Calculated properties

formula	symmetry	theory	energy barrier for interlayer sliding [meV Å⁻²]	interlayer sliding barrier (at the harder gap if there are two) [meV Å⁻²]
CrTe5	P-1	r2SCAN+rVV10	3.56	3.56